Ca4Mg7Zn (#38), biaxial ε_∥ = +2%, (001) plane; rSCAN; density of electronic states g(E) within roughly 0.4 eV on either side of the Fermi level: 0.614 states/eV per atom